Formula  Symmetry  System  Theory  Remark  Result
monoclinic VHf₂S₄Te₂  C2/m  nanosheet, 1 layer  HSE06+D3(BJ)  -  spin polarization near the Fermi level 45.35 %; maximum atom-resolved spin moment 1.777 μB
Cu2Ti3CrS8  R-3m  -  GGA-PBEsol  not the ground state; doubtful  spin polarization near the Fermi level -6.59 %
tetragonal PdVZr₂N  P4/mmm  substitutional carbon impurity at the nitrogen site, 1 in 6  r2SCAN meta-GGA  -  spin polarization near the Fermi level -10.53 %
tetragonal Co₄TaSc₃  P4/mmm  substitutional ruthenium impurity at the cobalt site (8-fold site), 1 in 16  GGA-PBEsol  -  spin polarization near the Fermi level 8.00 %
Hg2CuTi-type CoMn₂Ge(110) surface  -  8.0 Å film  GGA-PBEsol  doubtful: the run may have ended in a false, metastable or unconverged electronic or spin state  spin polarization near the Fermi level -2.34 %
trigonal CoPtGe  P3m1  neutral germanium on the platinum site (14-fold site), 36-atom cell  GGA-PBEsol  doubtful: the cells may be in different spin or electronic states, so their differences needn't come from the stated change  spin polarization near the Fermi level -0.94 %; total magnetic moment per cell 0.924 μB; maximum atom-resolved spin moment 0.557 μB
tetragonal Al₈Cr₄Lu  I4/mmm  neutral chromium on the aluminum site (14-fold site), 26-atom cell  GGA-PBEsol  doubtful: the cells may be in different spin or electronic states, so their differences needn't come from the stated change  spin polarization near the Fermi level 1.37 %; total magnetic moment per cell 0.209 μB
trigonal Co₃ZrSc₂  P-3m1  substitutional iridium impurity at the cobalt site (next to 4 Sc and 4 Zr), 1 in 18  GGA-PBEsol  -  spin polarization near the Fermi level 15.08 %
orthorhombic Zn₂Eu  Imma  -  GGA-PBEsol  -  spin polarization near the Fermi level 69.34 %; maximum atom-resolved spin moment 6.790 μB
EuCdSn  P63mc  (10-10) surface, 16.9 Å film  r2SCAN meta-GGA  -  spin polarization near the Fermi level 90.13 %; maximum atom-resolved spin moment 6.569 μB
tetragonal Al₃Fe₄V  P4/mmm  substitutional tin impurity at the aluminum site (site 2 of 2), 1 in 12  MS-B86bl  doubtful: the average over energy may be far from the value at the Fermi level itself, and can even change the other way  spin polarization near the Fermi level -48.26 %
RhCoPt2  R-3m  (11-20) surface, 4.0 Å film  HSEsol  doubtful: the cells may be in different spin or electronic states, so their differences needn't come from the stated change  spin polarization near the Fermi level -24.07 %
tetragonal Al₂GaFe₃  P4/mmm  substitutional manganese impurity at the iron site (14-fold site), 1 in 12  GGA-PBEsol  doubtful: the average over energy may be far from the value at the Fermi level itself, and can even change the other way  spin polarization near the Fermi level -56.04 %
orthorhombic MnHfSi  Pnma  substitutional arsenic impurity at the silicon site, 25% As  GGA-PBEsol  doubtful: the average over energy may be far from the value at the Fermi level itself, and can even change the other way  spin polarization near the Fermi level 15.75 %
tetragonal Pd₅MnMg₄(110) surface  P4/mmm  8.5 Å film  HSE06 hybrid DFT  not the ground state  spin polarization near the Fermi level -5.07 %; maximum atom-resolved spin moment 4.571 μB
orthorhombic triiron tetraoxide  Cmcm  substitutional iridium impurity at the iron site (site 1 of 2), 1 in 18  r2SCAN meta-GGA  not the ground state; doubtful: the cells may differ in a second way, such as a distortion that only some of them made, so their differences needn't come from the stated change  spin polarization near the Fermi level -78.31 %; total magnetic moment per cell 78.99 μB; maximum atom-resolved spin moment 3.945 μB